gaseous WCp(CO)(NO), name: carbonyl(cyclopentadienyl)(nitrosyl)tungsten by binary-encounter-Bethe (BEB) theory on Hartree-Fock orbitals with an ωB97M-V threshold (remark: not checked against measurements; its ionization threshold is unsure; Hartree-Fock's electronic state may differ from DFT's; a ground state's spin is unsure) → ionization rate constant Kiz for Maxwellian electrons at Te = 2 eV 1.4e-15 m³/s, ionization rate constant Kiz for Maxwellian electrons at Te = 3 eV 7.4e-15 m³/s, ionization rate constant Kiz for Maxwellian electrons at Te = 5 eV 3.6e-14 m³/s, ionization rate constant Kiz for Maxwellian electrons at Te = 10 eV 1.6e-13 m³/s
monoclinic HfO2 [P2_1/c, no. 14], Mo interstitial (Mo_i), M_tot = 1 μ_B at q = +3, M_tot = 2 μ_B at q = +2, metastable state at q = +2 by DFT-r2SCAN (remark: a lower electronic state was found; such barriers missed their lab check, and real ones can be far lower) → classical electron-capture energy barrier from the crossing of the configuration-coordinate curves, initial charge +3 0.42 eV, Marcus barrier height for electron trapping at the defect with charge +3 0.12 eV
one extra H2O molecule (intact or dissociated into two OH groups) in amorphous In-Ga-Zn-O (In:Ga:Zn = 3:2:1) by HSE06 (relaxed in HSE06) (remark: a learned potential made the glass; not checked against measurements, and a related check on crystals missed) → standard deviation over sites beside voids of the energy as two hydroxyls less that as the whole molecule 0.38 eV
polar o-phase (Pca21) Hf0.25Zr0.75O2 containing uncompensated O vacancies at a site concentration of 1.56%, fully relaxed, single Zr24Hf8O63 SQS by HSE06 on r2SCAN+rVV10 geometries (remark: not checked against measurements) → computed bandgap energy (counting any defect levels) 2.36 eV